First-principles data

Calculations on the (110) IrRhZnSi surface [F4̄3m] (4.2 Å film) with DFT-r2SCAN (remark: doubtful) yield a near-Fermi-level density of states (DOS, window half-width ≈ 0.2 eV) of 0.538 states/eV per atom.

With DFT-HSE06, we obtain for the (11-20) surface of Ni2In3 [P-3m1] (6.5 Å film) a near-Fermi-level density of states (DOS, window half-width ≈ 0.2 eV) of 0.362 states/eV per atom.

Calculations on a (101̄0) slab of Cu₇Zn₂ (about 12 Å thick, with Ag for the outermost Cu) with DFT-HSE06 yield a near-Fermi-level density of states (DOS, window half-width ≈ 0.2 eV) of 0.227 states/eV per atom.

With DFT (LDA), we obtain for the (100) surface of Ni5Ga2Sb [I4/mmm] (7.5 Å film) (remark: doubtful: the average over energy may be far from the value at the Fermi level itself, and can even change the other way) a near-Fermi-level density of states (DOS, window half-width ≈ 0.2 eV) of 0.643 states/eV per atom.

With DFT-r2SCAN, we obtain for Ti₃Au₄Al [I4/mmm] a near-Fermi-level density of states (DOS, window half-width ≈ 0.2 eV) of 0.523 states/eV per atom, a spin polarization ratio near the Fermi energy of 13.49 % and a highest spin moment of any atom of 0.820 Bohr magnetons.

Calculations on the (101̄0) Ca₃AgGa₃Sn₂ surface [P6̄2m] (18.8 Å film) with DFT-PBEsol (remark: doubtful) yield a near-Fermi-level density of states (DOS, window half-width ≈ 0.2 eV) of 0.394 states/eV per atom.

With DFT-HSE06, we obtain for the (010) surface of NaNiO2 [P21/c] (7.5 Å film) a near-Fermi-level density of states (DOS, window half-width ≈ 0.2 eV) of 0.239 states/eV per atom, a spin polarization ratio near the Fermi energy of 100 % and a highest spin moment of any atom of 1.645 Bohr magnetons.

Calculations on the (101) surface of Sr2YCu3O6 [P4/mmm] (10.7 Å film) with DFT-HSE06 (remark: doubtful) yield a near-Fermi-level density of states (DOS, window half-width ≈ 0.2 eV) of 0.141 states/eV per atom.

With HSEsol, we obtain for the (101̄0) SrPt₂CuSi₂ surface [P3̄m1] (3.6 Å film) a near-Fermi-level density of states (DOS, window half-width ≈ 0.2 eV) of 0.457 states/eV per atom.

Calculations on a (101) film of V5W4Ru (about 9 Å thick ({510} on the underlying cubic axes)) with HISS yield a near-Fermi-level density of states (DOS, window half-width ≈ 0.2 eV) of 0.462 states/eV per atom.

With DFT-r2SCAN, we obtain for SrMgZnGe₂ [I4̄m2] a near-Fermi-level density of states (DOS, window half-width ≈ 0.2 eV) of 0.253 states/eV per atom.

Calculations on the (101̄0) La₃Pd₂CuIn₃ surface [P6̄2m] (13.2 Å film) with DFT-r2SCAN yield a near-Fermi-level density of states (DOS, window half-width ≈ 0.2 eV) of 0.713 states/eV per atom.

Calculations on the (100) BaPdInSn₂ surface [I4mm] (7.3 Å film) with r2SCAN+SOC (remark: doubtful) yield a near-Fermi-level density of states (DOS, window half-width ≈ 0.2 eV) of 0.499 states/eV per atom.

With optB88-vdW, we obtain for Hf2PdGe2 [P4/mbm] a near-Fermi-level density of states (DOS, window half-width ≈ 0.2 eV) of 0.410 states/eV per atom.

Calculations on the (001) La₂HfZrPt₂ surface [Ibam] (4.7 Å film) with DFT-r2SCAN yield a near-Fermi-level density of states (DOS, window half-width ≈ 0.2 eV) of 1.158 states/eV per atom.

With TASK, we obtain for Hf₃Rh₂PdGaAl₂ [Amm2] a near-Fermi-level density of states (DOS, window half-width ≈ 0.2 eV) of 0.377 states/eV per atom.